HSE06 predicts that Ba at the Sr position in rhombohedral intermetallic Sr$_2$Rh$_3$Sn (space group R$\bar{3}$m) (substitution level 1/8) has a substitution energy of 0.16 eV.

OFR2 predicts that Hf at the Zr position in CdI2-type ZrTe$_2$ (substitution level 1/9) (remark: doubtful: it includes the strain energy of another functional's geometry) has a substitution energy of 0.22 eV.